Formula  Case  Theory  Remark  Result
a free-standing (112) film of 8 cation layers cut from tetragonal (P42/nmc) ZrO2  indexed on a 3.6 × 3.6 × 5.2 Å cell, with 1 HCl taken up on each face per 37 Å² cell  r2SCAN+rVV10  not checked against measurements; it may have no barrier to the lower form; sensitive to the arrangement of H; only metastable  mean bond length of Cl bound to 1 cation (at the face with the lower vacuum level) 2.43 Å; mean Bader charge of Cl bound to 1 cation (at the face with the lower vacuum level) -0.68 e; mean bond length of O bound to 3 cations (at the face with the lower vacuum level) 2.10 Å; mean Bader charge of O bound to 3 cations (at the face with the lower vacuum level) -1.30 e; mean bond length of OH bound to 1 cation (at the face with the lower vacuum level) 1.91 Å; mean Bader charge of OH bound to 1 cation (at the face with the lower vacuum level) -0.60 e
unsupported 6-cation-layer Hf₀.₅Zr₀.₅O₂ (100) slab cleaved from the monoclinic P21/c phase  hafnium and zirconium occupying alternate planes, 2 HCl added to each face of the 27 Å² cell  r2SCAN+rVV10  not checked against measurements  mean bond length of Cl bound to 1 cation (at the surface) 2.40 Å; mean Bader charge of Cl bound to 1 cation (at the surface) -0.63 e; mean bond length of O bound to 4 cations (at the surface) 2.18 Å; mean Bader charge of O bound to 4 cations (at the surface) -1.34 e; mean bond length of OH bound to 2 cations (at the surface) 2.15 Å; mean Bader charge of OH bound to 2 cations (at the surface) -0.67 e
unsupported 5-cation-layer HfO₂ (1̄11) slab cleaved from the monoclinic P21/c phase  44 Å² surface cell, 3 HCl added to each of the top and bottom faces  r2SCAN+rVV10  not checked against measurements  mean bond length of Cl bound to 1 cation (at the surface) 2.54 Å; mean Bader charge of Cl bound to 1 cation (at the surface) -0.67 e; mean bond length of Cl bound to 2 cations (at the surface) 2.54 Å; mean Bader charge of Cl bound to 2 cations (at the surface) -0.64 e; mean bond length of O bound to 3 cations (at the surface) 2.06 Å; mean Bader charge of O bound to 3 cations (at the surface) -1.28 e